{"compound": "Ta₄MoCr (110)", "space_group": "P4/mmm", "system": "t_film = 8.9 Å", "method": "r2SCAN", "mean distance to the nearest neighbour [Å]": 2.627, "distance between the film's outermost nuclei [Å]": 6.742, "shortest distance between two atoms [Å]": 2.549}
{"compound": "Co₂B", "space_group": "I4/mmm", "method": "PBEsol", "bulk modulus [GPa]": 263}
{"compound": "ScInAlN₃", "space_group": "C2/c", "system": "neutral aluminum-on-indium antisite, calculated in a cell of 36 atoms", "method": "M11", "calculated widest gap near the Fermi level [eV]": 8.265, "calculated gap between filled and empty levels [eV]": 8.265}
{"compound": "Ti₃WRu₄", "space_group": "R-3m", "system": "neutral ruthenium-on-titanium antisite (site 2 of 2), 32-atom cell, chemical potentials of the pure elements", "method": "optB88-vdW", "remark": "doubtful: it includes the strain energy of another functional's geometry", "defect formation energy [eV]": 1.5}